compound, system, functional, remark, result
the aqueous cleavage of the Si-O bond of Si(C(CH3)3)(OH)2-OSiH3 (a cluster model of a low-k film or a silane's monolayer) by H3PO4, "3 further explicit waters, etchant at 1 mol/L, associative path", ωB97M-V/SMD//B3LYP-D4, this method missed its lab check; the change with temperature is unreliable, "ΔG‡(80 °C, largest rise from reactants or any earlier minimum) 113.1 kJ/mol; decadic logarithm of the Eyring–Polanyi rate per bond in s⁻¹ at 80 °C with etchant at 1 mol dm⁻³ -3.9; ΔG‡(160 °C, largest rise from reactants or any earlier minimum) 131.1 kJ/mol; decadic logarithm of the Eyring–Polanyi rate per bond in s⁻¹ at 160 °C with etchant at 1 mol dm⁻³ -2.9"
Si(CH3)2-O Si-O bond of the ring Si(CH3)2O(SiH2O)2 (a low-k organosilicate cluster model) cleaved by HF2⁻ in water, "3 added explicit waters, c(etchant) = 1 mol/L, along the associative path", ωB97M-V/SMD//B3LYP-D4, this method missed its lab check; the change with temperature is unreliable, "ΔG‡(80 °C, largest rise from reactants or any earlier minimum) 96.7 kJ/mol; decadic logarithm of the Eyring–Polanyi rate per bond in s⁻¹ at 80 °C with etchant at 1 mol dm⁻³ -1.4"
wet-etch step in which aqueous OH⁻ with N(CH3)4⁺ cleaves the Ge-Ge bond of GeH(GeH3)2-GeH3 (cluster model of Ge), "3 more waters included explicitly, 1 mol dm⁻³ etchant with its components already associated, proceeds directly with no adduct", ωB97M-V/SMD//B3LYP-D4, this method missed its lab check; the change with temperature is unreliable; ωB97M-V's barriers for Ge and SiGe are far above those from measured etch rates, "ΔG‡(80 °C, largest rise from reactants or any earlier minimum) 114.2 kJ/mol; common logarithm of the transition-state theory (TST) rate per bond per second with 1 molar pre-associated etchant at 80 °C -4.0"
"the aqueous cleavage of the Si-Si bond of SiH(OH)-Si on an edge of a ten-atom cage cut from silicon and capped with H, as on a (100) face (a cluster model of silicon) by F⁻ with NH4⁺", "3 further explicit waters, etchant at 1 mol/L, its parts already together, associative path", ωB97M-V/SMD//B3LYP-D4, "this method missed its lab check; the change with temperature is unreliable; B3LYP-D4 and ωB97M-V disagree, so the saddle may be misplaced", "ΔG‡(80 °C, largest rise from reactants or any earlier minimum) 53.3 kJ/mol; common logarithm of the transition-state theory (TST) rate per bond per second with 1 molar pre-associated etchant at 80 °C 5.0"
aqueous cleavage of the Si-O bond of Si(OH)2-O in the ring Si(OH)2O(SiH2O)4 (a cluster model of SiO2) by H3PO4 with H3O⁺, "3 additional explicit water molecules, 1 M preassociated etchant, associative pathway", ωB97M-V/SMD//B3LYP-D4, this method missed its lab check; the change with temperature is unreliable, "ΔG‡(80 °C, largest rise from reactants or any earlier minimum) 77.9 kJ/mol; common logarithm of the transition-state theory (TST) rate per bond per second with 1 molar pre-associated etchant at 80 °C 1.3; ΔG‡(160 °C, largest rise from reactants or any earlier minimum) 96.8 kJ/mol; common logarithm of the transition-state theory (TST) rate per bond per second with 1 molar pre-associated etchant at 160 °C 1.3"
the aqueous cleavage of the Si-O bond of Si(CH3)(OH)2-OSiH3 (a cluster model of a low-k organosilicate) by water, "no further explicit waters, etchant at 1 mol/L, associative path", ωB97M-V/SMD//B3LYP-D4, this method missed its lab check; the change with temperature is unreliable, "ΔG‡(80 °C, largest rise from reactants or any earlier minimum) 156.4 kJ/mol; log10 of the per-bond transition state theory rate in s⁻¹ at 80 °C in pure H2O -10.3; ΔG‡(160 °C, largest rise from reactants or any earlier minimum) 164.7 kJ/mol; log10 of the per-bond transition state theory rate in s⁻¹ at 160 °C in pure H2O -6.9"
rupture of the Si–Si bond in Si(SiH3)3-SiH3 (a cluster representing silicon) by hydrolysis in aqueous medium with NH3 as promoter, "3 added explicit waters, c(etchant) = 1 mol/L, along the associative path", ωB97M-V/SMD//B3LYP-D4, this method missed its lab check; the change with temperature is unreliable, "ΔG‡(80 °C, largest rise from reactants or any earlier minimum) 120.4 kJ/mol; decadic logarithm of the Eyring–Polanyi rate per bond in s⁻¹ at 80 °C with etchant at 1 mol dm⁻³ -4.9"
splitting of Ge(OH)3-OSiH3 (model cluster for the oxide of SiGe) at its Ge–O bond with OH⁻ as the etchant in aqueous medium, "1 additional explicit water molecule(s), etchant 1 mol/L, associative pathway", ωB97M-V/SMD//B3LYP-D4, this method missed its lab check; the change with temperature is unreliable; with so few waters the barrier may be far off, "ΔG‡(80 °C, largest rise from reactants or any earlier minimum) 33.7 kJ/mol; decadic logarithm of the Eyring–Polanyi rate per bond in s⁻¹ at 80 °C with etchant at 1 mol dm⁻³ 7.9"
"ZrF3–OZr(OH)3 + H3O⁺(aq) (Zr–O acid hydrolysis, ZrO2 cluster model)", "microsolvated by 3 additional H2O, c(etchant) = 1 mol/L, bond hydrolysis", ωB97M-V/SMD//B3LYP-D4, "this method missed its lab check; the change with temperature is unreliable; the metal has fewer neighbors than in many solids, so may react far more easily than its film; the metal may hold too few waters; ωB97M-V's barriers on metals are below measured ones; forms with a further bridge, which can be much lower, were left out", "ΔG‡(80 °C, largest rise from reactants or any earlier minimum) 59.7 kJ/mol; decadic logarithm of the Eyring–Polanyi rate per bond in s⁻¹ at 80 °C with etchant at 1 mol dm⁻³ 4.0; ΔG‡(160 °C, largest rise from reactants or any earlier minimum) 60.0 kJ/mol; decadic logarithm of the Eyring–Polanyi rate per bond in s⁻¹ at 160 °C with etchant at 1 mol dm⁻³ 5.7"
the aqueous cleavage of the Si-O bond of SiF3-OSi(OH)3 (a cluster model of SiO2) by water (helped by acetic acid), "3 further explicit waters, etchant at 1 mol/L, associative path", ωB97M-V/SMD//B3LYP-D4, this method missed its lab check; the change with temperature is unreliable; a lower path may exist, "ΔG‡(80 °C, largest rise from reactants or any earlier minimum) 46.1 kJ/mol; decadic logarithm of the Eyring–Polanyi rate per bond in s⁻¹ at 80 °C with etchant at 1 mol dm⁻³ 6.0"
"aqueous oxidation of the Ge-Ge bond of Ge(OH)2-Ge on an edge of a ten-atom cage cut from germanium and capped with H, as on a (100) face (a cluster model of germanium) by H2O2", "3 additional explicit water molecules, 1 M etchant, single-step oxidation", ωB97M-V/SMD//B3LYP-D4, this method missed its lab check; the change with temperature is unreliable; ωB97M-V's barriers for Ge and SiGe are far above those from measured etch rates, "ΔG‡(80 °C, largest rise from reactants or any earlier minimum) 142.8 kJ/mol; decadic logarithm of the Eyring–Polanyi rate per bond in s⁻¹ at 80 °C with etchant at 1 mol dm⁻³ -8.3"
the aqueous cleavage of the Si-N bond of Si(OSiH3)3-NHSiH3 (a cluster model of silicon oxynitride) by HF with H3PO4, "3 further explicit waters, etchant at 1 mol/L, its parts already together, associative path", ωB97M-V/SMD//B3LYP-D4, this method missed its lab check; the change with temperature is unreliable; ωB97M-V's Si-N barriers are far below those from measured etch rates, "ΔG‡(80 °C, largest rise from reactants or any earlier minimum) 68.4 kJ/mol; common logarithm of the transition-state theory (TST) rate per bond per second with 1 molar pre-associated etchant at 80 °C 2.8; ΔG‡(160 °C, largest rise from reactants or any earlier minimum) 86.4 kJ/mol; common logarithm of the transition-state theory (TST) rate per bond per second with 1 molar pre-associated etchant at 160 °C 2.5"
"aqueous cleavage of the Si-Si bond of SiH2-Si on an edge of a ten-atom silicon cage capped with H, as on a (100) face (a cluster model of silicon), by F⁻ with NH4⁺", "3 additional explicit water molecules, 1 M preassociated etchant, associative pathway", ωB97M-V/SMD//B3LYP-D4, this method missed its lab check; the change with temperature is unreliable, "ΔG‡(80 °C, largest rise from reactants or any earlier minimum) 106.9 kJ/mol; common logarithm of the transition-state theory (TST) rate per bond per second with 1 molar pre-associated etchant at 80 °C -2.9"
aqueous-phase oxidation by H2O2 of the Si-H bond in silicon modeled as a Si(SiH3)3-H cluster, "6 additional explicit water molecules, 1 M etchant, single-step oxidation", ωB97M-V/SMD//B3LYP-D4, this method missed its lab check; the change with temperature is unreliable, "ΔG‡(80 °C, largest rise from reactants or any earlier minimum) 157.2 kJ/mol; decadic logarithm of the Eyring–Polanyi rate per bond in s⁻¹ at 80 °C with etchant at 1 mol dm⁻³ -10.4"
Si-H bond scission in Si(SiH3)F2-H by OH⁻ and N(CH3)4⁺ in aqueous solution (model of silicon), "3 additional explicit water molecules, 1 M preassociated etchant, associative pathway", ωB97M-V/SMD//B3LYP-D4, "this method missed its lab check; the change with temperature is unreliable; another path, with a much lower barrier, may be taken instead", "ΔG‡(80 °C, largest rise from reactants or any earlier minimum) 66.0 kJ/mol; common logarithm of the transition-state theory (TST) rate per bond per second with 1 molar pre-associated etchant at 80 °C 3.1"
Si(SiH3)2(OH)-H + H2O2 + F⁻ reaction in water oxidizing the Si-H bond (silicon cluster model), stepwise oxidation by 1 molar preassociated etchant with 3 added explicit waters, ωB97M-V/SMD//B3LYP-D4, this method missed its lab check; the change with temperature is unreliable, "ΔG‡(80 °C, largest rise from reactants or any earlier minimum) 104.4 kJ/mol; common logarithm of the transition-state theory (TST) rate per bond per second with 1 molar pre-associated etchant at 80 °C -2.6"
the aqueous oxidation of the Si-Ge bond of SiH3-GeH3 (a cluster model of SiGe) by H2O2 with NH3, "3 further explicit waters, etchant at 1 mol/L, its parts already together, multistep oxidation", ωB97M-V/SMD//B3LYP-D4, this method missed its lab check; the change with temperature is unreliable; ωB97M-V's barriers for Ge and SiGe are far above those from measured etch rates, "ΔG‡(80 °C, largest rise from reactants or any earlier minimum) 91.5 kJ/mol; common logarithm of the transition-state theory (TST) rate per bond per second with 1 molar pre-associated etchant at 80 °C -0.7"
reaction of HF with MoO2(OH)–OMoO2OH (model compound for MoO3) that cleaves the Mo–O linkage in aqueous solution, "3 added explicit waters, c(etchant) = 1 mol/L, via initial addition of the new group to the metal", ωB97M-V/SMD//B3LYP-D4, "this method missed its lab check; the change with temperature is unreliable; the metal has fewer neighbors than in many solids, so may react far more easily than its film; the metal may hold too few waters; ωB97M-V's barriers on metals are below measured ones; forms with a further bridge, which can be much lower, were left out", "ΔG‡(80 °C, largest rise from reactants or any earlier minimum) 41.2 kJ/mol; decadic logarithm of the Eyring–Polanyi rate per bond in s⁻¹ at 80 °C with etchant at 1 mol dm⁻³ 6.8"
Si–O bond cleavage in the low-k organosilicate cluster model Si(CH3)(OH)2–OSi(OH)3 by HF with H3PO4 in aqueous solution, "3 additional explicit water molecules, 1 M preassociated etchant, associative pathway", ωB97M-V/SMD//B3LYP-D4, this method missed its lab check; the change with temperature is unreliable, "ΔG‡(80 °C, largest rise from reactants or any earlier minimum) 80.2 kJ/mol; common logarithm of the transition-state theory (TST) rate per bond per second with 1 molar pre-associated etchant at 80 °C 1.0; ΔG‡(160 °C, largest rise from reactants or any earlier minimum) 100.7 kJ/mol; common logarithm of the transition-state theory (TST) rate per bond per second with 1 molar pre-associated etchant at 160 °C 0.8"
reaction of H3PO4 with Si(OH)3–OSi(OH)3 (model compound for SiO2) that cleaves the Si–O linkage in aqueous solution, "4 added explicit waters, c(etchant) = 1 mol/L, along the associative path", ωB97M-V/SMD//B3LYP-D4, this method missed its lab check; the change with temperature is unreliable, "ΔG‡(80 °C, largest rise from reactants or any earlier minimum) 88.4 kJ/mol; decadic logarithm of the Eyring–Polanyi rate per bond in s⁻¹ at 80 °C with etchant at 1 mol dm⁻³ -0.2; ΔG‡(160 °C, largest rise from reactants or any earlier minimum) 108.0 kJ/mol; decadic logarithm of the Eyring–Polanyi rate per bond in s⁻¹ at 160 °C with etchant at 1 mol dm⁻³ -0.1"
Ge–O bond cleavage by HF in the germanium silicate cluster model GeF3-OSi(OH)3 in aqueous solution, "3 added explicit waters, c(etchant) = 1 mol/L, along the associative path", ωB97M-V/SMD//B3LYP-D4, this method missed its lab check; the change with temperature is unreliable, "ΔG‡(80 °C, largest rise from reactants or any earlier minimum) 42.9 kJ/mol; decadic logarithm of the Eyring–Polanyi rate per bond in s⁻¹ at 80 °C with etchant at 1 mol dm⁻³ 6.5"
the aqueous cleavage of the Si-O bond of Si(OH)3-OGe(OH)3 (a cluster model of SiGe's oxide) by OH⁻ with N(CH3)4⁺, "3 further explicit waters, etchant at 1 mol/L, its parts already together, associative path", ωB97M-V/SMD//B3LYP-D4, this method missed its lab check; the change with temperature is unreliable, "ΔG‡(80 °C, largest rise from reactants or any earlier minimum) 44.3 kJ/mol; common logarithm of the transition-state theory (TST) rate per bond per second with 1 molar pre-associated etchant at 80 °C 6.3"
HF2⁻-induced cleavage of the Si-C bond of SiF3-CH2OH in water (cluster model of an as-deposited or plasma-treated low-k film), "3 added explicit waters, c(etchant) = 1 mol/L, along the associative path", ωB97M-V/SMD//B3LYP-D4, this method missed its lab check; the change with temperature is unreliable, "ΔG‡(80 °C, largest rise from reactants or any earlier minimum) 106.1 kJ/mol; decadic logarithm of the Eyring–Polanyi rate per bond in s⁻¹ at 80 °C with etchant at 1 mol dm⁻³ -2.8"
reaction of NH3 with Ti(OH)3–OTi(OH)3 (model compound for TiO2) that cleaves the Ti–O linkage in aqueous solution, "3 added explicit waters, c(etchant) = 1 mol/L, via initial addition of the new group to the metal", ωB97M-V/SMD//B3LYP-D4, "this method missed its lab check; the change with temperature is unreliable; B3LYP-D4 and ωB97M-V disagree, so the saddle may be misplaced; the metal has fewer neighbors than in many solids, so may react far more easily than its film; the metal may hold too few waters; ωB97M-V's barriers on metals are below measured ones; forms with a further bridge, which can be much lower, were left out", "ΔG‡(80 °C, largest rise from reactants or any earlier minimum) 45.1 kJ/mol; decadic logarithm of the Eyring–Polanyi rate per bond in s⁻¹ at 80 °C with etchant at 1 mol dm⁻³ 6.2"